1. monoclinic HfO2 in P21/c, Se on O's site, on the O site with 3 Hf neighbours at a mean 2.08 Å, net spin 0 μB at charge 0 and 1 μB at charge -1: DD-r²SCAN (remark: the host also self-traps holes; such values missed their lab check) photoluminescence linewidth at 0 K for recombination of a valence-band hole with the defect in charge state -1 0.52 eV